DFT results

When a surface W atom (bonded to 10 W, and to 2 C and N of the adsorbate; level with the adsorbate-free surface's top heavy atom) beside intact adsorbed imidazole on bare (110)-oriented tungsten surface (adsorbate coverage of 0.88 per nm²) is calculated with RPBE ΔSCF on r2SCAN+rVV10 geometries (remark: its lab check passed, but had no case like this), the W 4f7/2 BE (vs. EF, one-point calibration to experiment) is 31.14 eV and the ΔBE(W 4f7/2) vs. the substrate peak is -0.25 eV.